DFT results

formula	symmetry	case	functional	remark	result
two-atom system of uncharged Ne and Lu in free space	-	lowest electronic state found, unrestricted calculation	scalar-relativistic MP2	unlike r2SCAN's	N↑ − N↓ at 0.8 Å separation 3
methyl-functionalized amorphous SiO$_{2}$ (model of SiOCH) with 2.8 Si-CH$_{3}$/nm² and 1.4 OH/nm²	-	(2,4-dimethylpentadienyl)(ethylcyclopentadienyl)ruthenium adsorbed on a full inhibitor layer of (dimethylamino)trimethylsilane (bound by SiMe3(NMe2) + H* → SiC3H9* + C2H7N; 0.7 per nm²), 1.45 nm² supercell	transition-state theory on rev-vdW-DF2//r2SCAN+rVV10	not checked against measurements; one patch of a glass that a learned potential made; the slab may have a lower form; with estimated vibrations	log10 of the rate coefficient for molecular desorption in s⁻¹ at 150 °C 12.8
ML CuInP$_{2}$S$_{6}$ (CuInP$_{2}$S$_{6}$ prototype)	-	biaxial strain: +4%, relaxed, initial structure: polar, dipole: up	HSE06 on r2SCAN+rVV10 geometries	not checked against measurements	computed band gap 2.35 eV
bare β-Si$_{3}$N$_{4}$ (0001) surface	-	Cl atom (in BCl2; bonded to B, and to Si of the surface) of reacted BCl3 (split into BCl2 (on N and Si) and Cl (on Si)), areal coverage of 0.67 per square nanometer	r2SCAN ΔSCF on r2SCAN+rVV10 geometries	its lab check passed, but had no case like this; the surface is metastable, as it has a lower form; other products may be lower	Cl 2p3/2 BE (vs. E$_{vac}$ of the adsorbate-free surface, one-point calibration to experiment) 206.90 eV
Si(001)-2×1, clean, simulated with four surface dimers per cell	-	reaction Si2H6(g) → SiH3* + SiH3* (dissociative adsorption; the two halves go to facing atoms of two dimer rows) at whichever two nearby dimer atoms give the lowest path (bare Si and bare Si), 1.18 nm² surface cell	r2SCAN+rVV10	-	Si-Si distance at the transition state (a bond that the reaction forms, shorter of two) 2.85 Å; Si-Si distance at the transition state (a bond that the reaction forms, longer of two) 3.31 Å; transition-state interatomic distance of the Si–Si bond broken in the reaction 2.44 Å; lower bound on the TS imaginary frequency 82 cm^-1
product complex of the gas-phase ligand exchange Ir(EtCp)(chd) + Al(CH3)3 → Ir(CH3)(chd) + Al(EtCp)(CH3)2	-	singlet; chd: 1,3-cyclohexadiene	r2SCAN-D4//ωB97X-D3(BJ)	not checked against measurements	enthalpy at 298 K with respect to the infinitely separated reactants 3.4 kJ mol⁻¹
surface dissociation step SiH$_{2}$Cl$_{2}$* + * → SiH$_{2}$Cl* + Cl* on Ni/Si-terminated NiSi(111)	-	-	harmonic transition-state theory on RPBE//rev-vdW-DF2	the saddle is mainly another motion than the bond's breaking; further bonds break past the saddle; the reactant is unbound in this method, so this means little	lg(k$_{fwd}$/s⁻¹) at 200 °C 6.8; lg(k$_{fwd}$/s⁻¹) at 300 °C 7.7; lg(k$_{fwd}$/s⁻¹) at 400 °C 8.3
amorphous InGaZnO$_{4}$ (a-InGaZnO$_{4}$)	-	O atom (bonded to 1 In, 1 Ga and 1 Zn at 1.83 to 2.17 Å) (the lower in coupling of 2 such), non-defective cell, melt-quench realization 4	HSE06 on r2SCAN geometries	such values missed their lab check; a learned potential made the glass	C_Q (e²qQ/h) of ¹⁷O 3.50 MHz
P42/mnm SnO$_{2}$ containing 5.7×10²⁰ W atoms/cm³ in place of 2.08% of the Sn atoms	-	periodic charge-neutral doping, pristine r2SCAN lattice constants, SOC not included	TASK on r2SCAN geometries	not checked against measurements; dopant states pin the Fermi level, so the carrier count is an estimate	computed average energy above E$_{v}$ of the dopant-induced gap band in the majority-spin channel 1.77 eV; computed minimum energy E$_{min}$ of the impurity-derived majority-spin gap states (vs. VBM) 1.76 eV; computed top of the majority-spin in-gap impurity band relative to the VBM 1.77 eV; occupancy of the majority-spin in-gap impurity band 100 %; W-projected weight of the in-gap impurity band (majority spin) 71 %; percentage of the dopant-induced majority-spin band in the gap residing on the atoms next to tungsten 9 %
amorphous indium gallium zinc oxide with an atomic ratio of In:Ga:Zn = 3:2:1	-	O vacancy (charge +1; the missing O was bonded to 2 In and 1 Ga; nearest metals In at 1.8 Å, In at 2.1 Å, Ga at 2.3 Å, In at 3.0 Å and Ga at 3.4 Å)	r²SCAN	not checked against measurements; a learned potential made the glass; it may ionize in a larger cell; this form is never the stable one in HSE06	In, Ga and H hyperfine-induced ESR width (SD of the full spectrum about its centre) 451.8 mT; overall ESR hyperfine broadening from In, Ga and H nuclei (standard deviation σ, single dominant nucleus excluded) 30.9 mT; spin-density participation ratio normalised to a cell of about 170 atoms 0.039
SiO$_{2}$ on 4H-SiC(0001) and (000-1)	-	Si dangling bond (backed by three O) (charge +1; 4.3 Å into the amorphous SiO2 from the interface at the Si face (0001) of 4H-SiC; nearest its centre are Si at 0.0 Å, O at 1.6 Å and O at 1.6 Å) in a stack	PBEsol on HSE06 geometries	atoms' shifts narrowly missed their lab check; one small model of the interface	defect-induced Si 2p BE shift in the initial-state approximation (one atom, 0.0 Å from the defect center) 2.26 eV; defect-induced chemical shift of the oxygen 1s binding energy (initial state, one atom, lower-valued of 2 environments at 1.6 Å from the defect centre) 1.41 eV; defect-induced ΔE$_{B}$(O 1s) (initial state, averaged over 2 atoms 1.6 Å from the defect center, higher of 2 distinct values there) 1.72 eV; defect-induced O 1s BE shift in the initial-state approximation (one atom, 1.8 Å from the defect center) 2.93 eV; defect-induced Si 2p BE shift in the initial-state approximation (one atom, 2.4 Å from the defect center) 1.94 eV; defect-induced Si 2p BE shift in the initial-state approximation (one atom, 2.9 Å from the defect center) 0.70 eV
clean (110) surface of tungsten	-	MoOCl4 adsorbed on a full inhibitor layer of butanal (bound by butanal → C4H7O* + ½ H2; 4.0 per nm²), less one molecule per cell,, at a gas pressure of 10 Pa, in a 1.48 nm² simulation cell	transition-state theory on r2SCAN+rVV10	not checked against measurements; with estimated vibrations	log10 of the equilibrium fractional coverage of the molecular (non-dissociated) precursor state at 400 °C, ignoring its reactions 0.0
clean (0001) surface of ruthenium	-	reaction MoO2Cl2 → MoO2Cl* + Cl* at a full inhibitor layer of bis(dimethylamino)dimethylsilane (bound by SiMe2(NMe2)2 → SiC6H17N2* + ½ H2; 1.9 per nm²), at a gas pressure of 10 Pa, in a 1.57 nm² simulation cell	transition-state theory on rev-vdW-DF2//r2SCAN+rVV10	not checked against measurements; from a constrained structure, not a true saddle; the adsorbed precursor is ionized, so this holds only at about one per cell; the inhibitors move aside, over an unknown barrier; the top may be a constrained point on the way into the layer; with estimated vibrations	log10 of the site-normalised net rate (s⁻¹) at 250 °C, parallel reactions not considered 2.8; log10 of the site-normalised net rate (s⁻¹) at 400 °C, parallel reactions not considered 2.0; log10 of the site-normalised net rate (s⁻¹) at 550 °C, parallel reactions not considered 0.1
an extra Cs atom in hydrogenated amorphous silicon carbonitride (SiCN:H) with 39% H	-	charge +1, mean over cells	r²SCAN	the glass is a bond-switching model	Bader charge of Cs at the start of migration 0.88 e; initial-state total magnetic moment for migration 0 μB; distance from Cs to its nearest atom at the start of migration 2.78 Å; strain energy of the amorphous host at the initial state of the hop 0.29 eV
amorphous indium gallium zinc oxide with an atomic ratio of In:Ga:Zn = 5:1:3	-	O atom (bonded to 2 In and 2 Zn; 2.60 Å from the defect) at interstitial H (charge -1; as a hydroxyl; nearest metals Zn at 2.3 Å, Zn at 2.6 Å, Zn at 2.6 Å, In at 2.7 Å and Ga at 3.0 Å)	LAK on r2SCAN geometries	such values missed their lab check; a learned potential made the glass; it may ionize in a larger cell; metals trap two of the electrons, and in HSE06 such forms are almost never as stable as charge +1	C_Q (e²qQ/h) of ¹⁷O 1.44 MHz
organosilicate glass (SiCOH) with CH3/Si = 1/3 (Si$_{30}$C$_{10}$O$_{55}$H$_{30}$ model)	-	reaction Si-O + H2O → Si-OH + H-O of one molecule with one Si-O bond, one scissile bond of 1.62 Å selected for a low-lying transition state, with 4 O around the target Si and 2 Si around the leaving O, whose other bond is at 122° to it	transition-state theory on r2SCAN+rVV10	not checked against measurements; the glass is a bond-switching model; may be several orders of magnitude too high; no tunnelling or back reaction	log₁₀ k (k in s⁻¹, from the reactant complex, 25 °C) -3.3; log₁₀ k$_{eff}$ (effective rate per bond in s⁻¹, equilibrium with 1 bar gas, 25 °C) -3.6
reaction Mo((CH3)3CN)2(N(CH3)2)2* → Mo((CH3)3CN)(N(CH3)2)2* + (CH3)3CN* on Mo(110) precovered with 9.1 H per nm²	-	surface cell area 1.75 nm²	harmonic transition-state theory on RPBE//rev-vdW-DF2	may be too fast, as any rise to the separated fragments isn't counted	log10 of the reactive sticking probability at 300 °C, assuming no blocking by the layer -16.9
two-atom system of uncharged Ca and Br in free space	-	lowest-energy state found, with respect to the isolated atoms	scalar-relativistic r2SCAN	not checked against measurements	pair potential V(r) at r = 0.6 Å 719.2 eV; pair potential V(r) at r = 0.7 Å 445.5 eV; pair potential V(r) at r = 0.8 Å 290.5 eV; pair potential V(r) at r = 0.9 Å 192.5 eV; pair potential V(r) at r = 1 Å 127.0 eV; pair potential V(r) at r = 1.1 Å 84.62 eV
Li single atom on pristine 1H-phase WSe$_{2}$ monolayer, free-standing	-	initial adsorption site, periodic layer of 81 atoms per supercell	HSE06+rVV10 on r2SCAN+rVV10 geometries	the spin state depends on the k-mesh	highest occupied molecular orbital (HOMO) energy with respect to the vacuum on the atom's side of the sheet -3.40 eV; LUMO energy relative to the vacuum level on the atom's side -3.12 eV
β-gallium sesquioxide	C2/m, #12	substitutional Cr impurity at the Ga site, charge +1, spin 1, on the Ga site with 6 O at a mean 2.00 Å, about Cs symmetry, nucleus: Ga with 6 O at 1.93 to 2.12 Å, 3.14 Å from the atom with the most spin, mean of 2 alike	HSE	the isotropic part lacks core polarization	⁶⁹Ga principal hyperfine coupling constant (smallest in magnitude) 12.1 MHz; ⁶⁹Ga principal hyperfine coupling constant (second largest in magnitude) 12.2 MHz; gallium-69 hyperfine parameter along the principal axis of strongest coupling 14.9 MHz
B-doped 3C-SiC (F-43m) with 3.7% of the Si sites substituted (1.8×10²¹ cm⁻³)	-	periodic charge-neutral doping, pristine r2SCAN lattice constants, SOC not included	LAK on r2SCAN geometries	not checked against measurements	energy difference between the valence band edge and the Fermi level (E$_{v}$ − E$_{F}$) 0.201 eV; depth of the Fermi level below the CBM 2.299 eV
amorphous Al2O3 with 7.2 F per nm²	-	reaction MoOCl4 → MoOCl3* + Cl*, 1.11 nm² cell, gas at 10 Pa	transition-state theory on r2SCAN+rVV10	this method missed its lab check on sticking probabilities; includes a rearrangement of the surface; one patch of a glass that a learned potential made; the slab has a lower form; with estimated vibrations	base-10 logarithm of the Arrhenius A factor for reaction from the adsorbed precursor state in s⁻¹ at 250 °C 11.7; log10 k$_{fwd}$ (k$_{fwd}$ in s⁻¹, adsorbed reactant) at 250 °C 7.1
gaseous RuBr⁻	-	quintet, anion of: ruthenium monobromide	r2SCAN-D4//ωB97X-D3(BJ)	the triplet is spin-contaminated, so the true gap may differ much	electronic energy of the triplet state with respect to the quintet state 0.39 eV
rutile polymorph of TiO$_{2}$	-	C2/m phase, (111) film under 50% of the coherent epitaxial strain for RuO$_{2}$	GGA-PBEsol	not checked against measurements	strain energy relative to the unstrained cell 6.8 meV per formula unit; average in-plane stress (tensile positive) -2.3 GPa; strain applied to the film plane via the basal-plane lattice parameter (tension positive) -1.38 %; in-plane epitaxial strain applied through c (positive for tension) 2.63 %
gaseous GeF4(NMe3)	-	name: tetrafluoro(trimethylamine)germanium	r2SCAN-D4//ωB97X-D3(BJ)	not checked against measurements	vertical ionisation energy (VIE) 10.97 eV; adiabatic ionization potential (cation consists of loosely bound fragments) 8.32 eV; electron affinity E(optimized neutral) − E(optimized anion) 0.79 eV; negative-ion vertical detachment energy 2.60 eV
TiSi$_{2}$ (titanium disilicide)	Fddd, #70	substitutional Ag impurity at the Ti site	optB86b-vdW on r2SCAN geometries	not checked against measurements	dissolution energy of Ag with elemental bulk Ag and Ti as reference states 3.41 eV
monoclinic P21/c phase of Hf$_{0.5}$Zr$_{0.5}$O$_{2}$ with 4.69% uncompensated vacancies on the O sublattice	-	fully relaxed Hf$_{16}$Zr$_{16}$O$_{61}$ supercell, one special quasi-random structure	r2SCAN+rVV10	-	effective coordination number of Hf 6.7; d$_{mean}$(Hf), bond length 2.128 Å; effective coordination number of Zr 6.1; d$_{mean}$(Zr), bond length 2.135 Å; effective coordination number of O 3.4; d$_{mean}$(O), bond length 2.132 Å
second intermediate in the aqueous cleavage of the Si-N bond of Si(OH)2-NH in the ring Si(OH)2NH(SiH2NH)3 (a cluster model of silicon nitride) by acid hydrolysis with H3O⁺	-	3 further explicit waters, etchant at 1 mol/L, associative path; at this point: adduct	B3LYP-D4/C-PCM	-	r(Si–N_leaving) 2.147 Å
the transition state for diffusion of H into the Ir(100) surface	-	1.7 H atoms/nm², between its most stable site up to 2.15 Å deep and that 2.15 to 4.3 Å deep	rev-vdW-DF2	the real surface reconstructs, unlike this one	maximum host-atom displacement Δr$_{max}$ 0.15 Å; deformation energy E$_{def}$ of the host lattice 0.40 eV
pristine copper (111) substrate	-	surface Cu atom (bonded to 9 Cu, and to 2 C of the adsorbate; level with the adsorbate-free surface's top heavy atom) beside intact adsorbed hexafluorobutadiene, areal coverage of 1.14 per square nanometer	r2SCAN ΔSCF on r2SCAN+rVV10 geometries	its lab check passed, but had no case like this	Cu 2p3/2 XPS peak position on a Fermi-referenced binding-energy scale calibrated with one measured line 932.70 eV; Cu 2p3/2 chemical shift referenced to the substrate's own Cu 2p3/2 line -0.10 eV; initial-state part of BE(Cu 2p3/2) − BE(substrate Cu 2p3/2) -0.21 eV; Cu 2p3/2 final-state shift vs. the substrate line 0.11 eV
FeCl$_{2}$(10-14)	-	reaction Fe(acac)* + Cl* → Fe vacancy + FeCl(acac)(g) at a top Fe atom (originally bonded to 5 Cl), 1.50 nm² surface cell	RPBE//r2SCAN+rVV10	not checked against measurements; includes a rearrangement of the surface; its electronic state is in doubt; the vacancy's form may be peculiar to r2SCAN+rVV10	desorption energy (E$_{des}$) of the etch product -0.65 eV
PF$_{3}$ on N/Rh(111) at an N precoverage of 6.0 atoms/nm²	-	surface cell area 1.01 nm²	r2SCAN+rVV10//rev-vdW-DF2	the same calculation in rev-vdW-DF2 missed its lab check on clean surfaces; the layer rearranges into a lower form than its reference; the slab's lower magnetic state isn't used	adsorption energy E$_{ads}$ (negative = bound) -2.16 eV; adsorption energy relative to that on the clean surface (positive = destabilized) 0.11 eV